Relaxed structures from a DFT study of the aqueous cleavage of the Si-O bond of SiF3-OSi(OSiH3)3 (a cluster model of SiO2) by water (helped by H3PO4); 3 further explicit waters

They can include metastable forms and fragments. Learned potentials proposed many of the starting structures.

The reactants' complex (3 F, 20 H, 12 O, 1 P and 5 Si atoms, singlet), relaxed in B3LYP-D4 in a continuum of water:
41
pbc="F F F"
F -0.244 -0.84 -2.931
Si 0.033 0.699 -2.667
F -0.582 1.354 -3.997
F 1.57 1.083 -2.833
O -0.768 1.405 -1.489
Si -1.161 1.567 0.09
O -2.345 2.664 0.145
Si -3.297 3.695 -0.729
O -1.697 0.154 0.684
Si -2.888 -0.972 0.391
O 0.092 2.041 0.971
Si 1.052 3.269 1.517
O 0.193 -3.001 -0.567
O 2.41 -0.432 1.474
P 2.402 -0.225 -0.06
O 2.959 1.248 -0.233
O 1.063 -0.432 -0.691
O 3.523 -1.123 -0.681
O -0.099 -3.443 2.117
O 2.818 -3.567 -1.076
O 0.229 -0.818 2.634
H -2.457 4.762 -1.322
H -3.986 2.944 -1.804
H -4.286 4.282 0.201
H -2.703 -1.531 -0.967
H -2.75 -2.025 1.416
H -4.211 -0.314 0.491
H 1.675 3.972 0.374
H 0.21 4.222 2.281
H 2.08 2.688 2.403
H -0.458 -0.403 2.077
H -0.068 -3.361 1.133
H 0.384 -2.034 -0.657
H 2.981 1.566 -1.153
H 0.075 -1.796 2.526
H 3.272 -2.107 -0.826
H -0.999 -3.743 2.318
H 3.163 -4.165 -0.394
H 1.841 -3.522 -0.918
H 1.481 -0.565 1.956
H -0.508 -3.2 -1.206

The products' complex (3 F, 20 H, 12 O, 1 P and 5 Si atoms, singlet), relaxed in B3LYP-D4 in a continuum of water:
41
pbc="F F F"
F -1.604 1.19 2.704
Si -2.484 0.703 1.474
F -2.582 -0.885 1.498
F -3.956 1.172 1.884
O 0.08 -0.309 1.079
Si 0.28 -1.799 0.45
O -0.701 -2.12 -0.779
Si -1.752 -1.984 -2.031
O 1.818 -1.954 -0.098
Si 3.34 -2.155 0.553
O 0.027 -2.865 1.641
Si -0.749 -3.233 3.049
O -2.179 1.385 0.077
O 1.452 1.698 -0.213
P 0.814 1.749 -1.658
O 1.911 1.292 -2.657
O 0.596 3.262 -2.018
O -0.431 0.924 -1.713
O 2.118 -1.247 -2.855
O 0.811 3.612 1.333
O -1.314 4.077 -0.362
H -1.013 -1.681 -3.278
H -2.435 -3.292 -2.179
H -2.762 -0.939 -1.757
H 3.476 -1.305 1.759
H 3.535 -3.578 0.912
H 4.308 -1.746 -0.485
H -0.844 -2.028 3.906
H -2.106 -3.747 2.751
H 0.043 -4.279 3.734
H 1.997 0.27 -2.765
H -1.459 1.13 -0.602
H 0.611 0.419 0.687
H 0.523 3.272 2.195
H -0.147 3.681 -1.483
H 1.397 -1.603 -3.398
H 1.955 -1.591 -1.951
H -1.93 4.809 -0.521
H 1.223 2.479 0.432
H -0.007 3.938 0.891
H -1.859 3.278 -0.206

An intermediate (3 F, 20 H, 12 O, 1 P and 5 Si atoms, singlet), relaxed in B3LYP-D4 in a continuum of water:
41
pbc="F F F"
F -0.369 -0.768 3.043
Si -1.414 -1.094 1.724
F -2.538 -1.418 0.482
F -2.072 -2.315 2.586
O -0.141 -1.41 0.716
Si 1.439 -1.041 0.762
O 1.675 0.525 1.18
Si 1.705 1.475 2.545
O 2.087 -1.245 -0.698
Si 1.986 -1.435 -2.328
O 2.224 -1.99 1.812
Si 2.076 -2.942 3.151
O -2.021 0.475 1.806
O -2.226 2.017 -0.226
P -1.11 2.142 -1.293
O -0.01 3.116 -0.861
O -1.798 2.719 -2.555
O -0.446 0.772 -1.57
O -2.132 -1.047 -2.13
O 2.342 2.324 -0.882
O -3.437 1.019 -3.518
H 2.656 2.574 2.263
H 2.168 0.69 3.709
H 0.363 2.043 2.794
H 0.646 -1.939 -2.706
H 2.25 -0.136 -2.99
H 3.019 -2.415 -2.734
H 0.799 -3.69 3.108
H 2.139 -2.113 4.376
H 3.211 -3.893 3.139
H -1.644 1.009 2.523
H -2.364 -1.323 -1.214
H -2.107 1.392 0.579
H 1.004 2.793 -0.908
H -2.512 2.089 -2.97
H -1.756 -1.83 -2.565
H 2.586 1.956 -1.747
H -1.082 0.005 -1.835
H 2.294 1.56 -0.269
H -3.138 0.194 -3.072
H -4.354 1.153 -3.229

An intermediate (3 F, 20 H, 12 O, 1 P and 5 Si atoms, singlet), relaxed in B3LYP-D4 in a continuum of water:
41
pbc="F F F"
F 0.386 2.815 -0.161
Si 1.403 1.685 0.543
F 1.045 2.173 2.111
F 2.728 2.722 0.518
O 0.18 0.447 0.602
Si -1.349 0.497 0.091
O -1.489 0.896 -1.468
Si -1.415 2.098 -2.592
O -1.952 -1.026 0.221
Si -2.97 -1.825 1.265
O -2.275 1.468 1.003
Si -2.37 2.458 2.317
O -0.458 -2.512 -1.565
O 2.928 -1.194 -0.761
P 2.372 -0.2 -1.746
O 3.515 0.162 -2.777
O 1.915 1.1 -1.089
O 1.233 -0.793 -2.644
O 0.479 -1.786 2.153
O 1.409 -3.054 0.176
O 2.582 0.376 1.34
H -1.904 3.374 -2.02
H -0.037 2.259 -3.102
H -2.301 1.693 -3.71
H -4.371 -1.632 0.824
H -2.613 -3.259 1.209
H -2.801 -1.296 2.637
H -3.81 2.66 2.604
H -1.718 1.825 3.486
H -1.738 3.764 2.025
H 0.418 -0.903 1.709
H 0.567 -1.42 -2.224
H -0.907 -3.124 -2.169
H 3.316 0.888 -3.393
H 3.403 0.769 1.682
H 1.041 -2.6 1.042
H 1.127 -1.676 2.867
H 0.651 -3.021 -0.489
H 2.081 -2.387 -0.199
H 2.851 -0.346 0.704
H -1.152 -2.075 -1.022

An intermediate (3 F, 20 H, 12 O, 1 P and 5 Si atoms, singlet), relaxed in B3LYP-D4 in a continuum of water:
41
pbc="F F F"
F 2.701 -0.976 -0.266
Si 1.657 0.107 -1.012
F 1.262 -1.003 -2.24
F 2.907 0.748 -1.925
O 0.336 -0.331 -0.035
Si -0.349 -1.365 0.957
O 0.702 -2.017 2.008
Si 2.182 -1.933 2.726
O -1.135 -2.562 0.197
Si -1.042 -3.999 -0.601
O -1.477 -0.528 1.813
Si -3.12 -0.569 2.043
O 2.093 1.413 0.272
O -0.976 2.782 -0.347
P -0.813 1.928 -1.63
O -1.143 2.914 -2.813
O -1.937 0.876 -1.678
O 0.577 1.369 -1.829
O -0.077 1.894 1.895
O 2.539 3.806 -0.712
O -1.356 -1.286 -2.82
H 3.135 -2.832 2.037
H 2.69 -0.543 2.727
H 2.014 -2.39 4.127
H -2.327 -4.222 -1.3
H 0.073 -3.977 -1.577
H -0.812 -5.089 0.378
H -3.497 -1.814 2.753
H -3.816 -0.509 0.738
H -3.466 0.613 2.863
H 2.292 2.33 -0.095
H 1.399 1.535 0.965
H -0.639 2.428 0.55
H -0.525 3.657 -2.934
H -1.735 -0.024 -2.175
H -0.629 1.115 2.119
H -0.108 2.498 2.653
H 2.481 4.498 -0.035
H 1.813 4.002 -1.327
H -1.493 -1.239 -3.779
H -0.38 -1.302 -2.692

An intermediate (3 F, 20 H, 12 O, 1 P and 5 Si atoms, singlet), relaxed in B3LYP-D4 in a continuum of water:
41
pbc="F F F"
F 1.794 -0.188 -2.084
Si 0.331 0.535 -2.065
F 0.199 0.389 -3.715
F 0.254 2.151 -2.13
O 0.63 0.73 -0.224
Si 1.835 0.077 0.734
O 1.838 -1.522 0.567
Si 1.964 -2.89 -0.348
O 1.467 0.49 2.24
Si 1.103 0.132 3.809
O 3.25 0.727 0.327
Si 4.383 1.098 -0.816
O -1.032 -0.313 -1.711
O -2.295 2.6 3.104
P -2.102 1.702 1.823
O -0.993 2.17 0.928
O -1.874 0.259 2.362
O -3.505 1.829 1.162
O -1.497 -1.578 0.666
O -3.488 1.053 -1.268
O -2.324 -1.685 -3.562
H 0.844 -2.957 -1.312
H 1.906 -4.044 0.576
H 3.256 -2.886 -1.073
H 0.41 -1.173 3.889
H 0.25 1.217 4.342
H 2.368 0.071 4.579
H 3.816 2.063 -1.786
H 5.53 1.71 -0.109
H 4.819 -0.133 -1.514
H -1.326 -1.155 -0.212
H -1.472 -0.806 -2.465
H -1.534 2.632 3.711
H -0.086 1.343 0.282
H -1.716 -0.492 1.66
H -2.583 -1.15 -4.329
H -2.308 -2.096 0.549
H -2.627 0.595 -1.39
H -4.162 0.377 -1.443
H -1.785 -2.402 -3.934
H -3.538 1.52 0.178

An intermediate (3 F, 20 H, 12 O, 1 P and 5 Si atoms, singlet), relaxed in B3LYP-D4 in a continuum of water:
41
pbc="F F F"
F 2.756 -1.314 -2.063
Si 1.309 -0.622 -1.823
F 0.54 0.157 -3.035
F 0.527 -2.053 -2.219
O 0.672 -0.549 -0.315
Si -0.434 -1.371 0.545
O 0.134 -2.834 0.932
Si 1.108 -4.092 0.496
O -1.837 -1.502 -0.246
Si -2.693 -2.379 -1.352
O -0.684 -0.523 1.911
Si -1.958 0.063 2.807
O 2.22 0.937 -1.541
O -1.162 4.468 -0.226
P -0.347 3.118 -0.062
O 0.728 2.98 -1.085
O 0.151 3.162 1.417
O -1.445 2.015 -0.121
O 3.658 0.739 0.584
O -2.02 1.336 -2.538
O 1.563 1.176 2.325
H 2.398 -3.574 -0.016
H 1.338 -4.914 1.706
H 0.442 -4.907 -0.545
H -4.09 -2.466 -0.871
H -2.661 -1.684 -2.659
H -2.117 -3.737 -1.481
H -1.538 1.36 3.378
H -2.249 -0.899 3.895
H -3.15 0.226 1.948
H 4.325 1.432 0.703
H -1.703 1.708 -1.06
H -0.621 5.273 -0.307
H 1.629 1.747 -1.374
H 0.733 2.399 1.748
H 2.976 0.9 1.28
H 2.854 0.891 -0.741
H -1.256 0.849 -2.895
H -2.781 0.746 -2.655
H 1.784 1.29 3.263
H 0.902 0.452 2.292

An intermediate (3 F, 20 H, 12 O, 1 P and 5 Si atoms, singlet), relaxed in B3LYP-D4 in a continuum of water:
41
pbc="F F F"
F 2.649 -0.891 1.462
Si 1.362 0.049 1.974
F 2.175 1.501 1.653
F 1.893 0.038 3.564
O 0.569 0.048 0.475
Si 0.746 -0.618 -0.967
O 2.113 -0.178 -1.714
Si 3.759 -0.105 -1.649
O -0.499 -0.084 -1.904
Si -0.632 0.782 -3.323
O 0.671 -2.232 -0.9
Si -0.169 -3.643 -0.825
O -0.089 1.069 2.612
O -2.858 -0.621 -0.675
P -2.765 -0.494 0.9
O -4.322 -0.631 1.214
O -1.991 -1.613 1.533
O -2.271 0.899 1.274
O 0.966 2.993 -0.277
O -1.508 2.598 -0.416
O 0.391 -1.502 2.402
H 4.187 0.947 -0.7
H 4.312 -1.416 -1.236
H 4.235 0.231 -3.01
H -2.073 1.045 -3.516
H 0.123 2.049 -3.219
H -0.101 -0.03 -4.442
H -0.177 -4.145 0.567
H -1.557 -3.438 -1.299
H 0.514 -4.626 -1.698
H -0.26 1.03 3.566
H -0.976 0.997 2.115
H -2.017 -0.414 -1.157
H -4.53 -0.754 2.156
H -0.471 2.761 -0.317
H 1.173 3.921 -0.087
H 1.412 2.469 0.426
H -1.967 3.437 -0.235
H -1.84 1.891 0.276
H 0.4 -1.766 3.337
H -0.579 -1.553 2.059

An intermediate (3 F, 20 H, 12 O, 1 P and 5 Si atoms, singlet), relaxed in B3LYP-D4 in a continuum of water:
41
pbc="F F F"
F 1.13 -2.64 1.691
Si 1.348 -0.99 1.705
F 2.738 -1.043 0.774
F 2.218 -1.03 3.138
O 0.316 -0.721 0.337
Si 0.745 -0.363 -1.195
O 1.56 1.022 -1.289
Si 2.763 2.096 -0.979
O -0.642 -0.153 -2.032
Si -1.615 -1.034 -3.048
O 1.549 -1.576 -1.903
Si 2.949 -2.441 -1.989
O 1.541 0.894 1.8
O -2.246 -1.398 0.342
P -3.093 -0.257 1
O -4.346 -1.071 1.498
O -2.322 0.439 2.083
O -3.646 0.717 -0.077
O -0.547 2.365 1.355
O -1.889 2.256 -1.073
O -0.169 -0.819 2.801
H 3.187 2.679 -2.275
H 2.249 3.176 -0.107
H 3.919 1.432 -0.341
H -1.635 -2.453 -2.625
H -2.97 -0.45 -2.976
H -1.092 -0.932 -4.43
H 2.969 -3.496 -0.952
H 2.982 -3.072 -3.33
H 4.12 -1.546 -1.838
H 2.013 1.224 2.581
H 0.734 1.494 1.643
H -1.256 -1.215 0.35
H -5.086 -0.537 1.839
H -1.378 1.596 -1.582
H -0.563 3.188 1.868
H -1.272 1.797 1.714
H -1.326 2.452 -0.288
H -2.956 1.381 -0.488
H 0.017 -0.679 3.744
H -0.997 -0.292 2.553
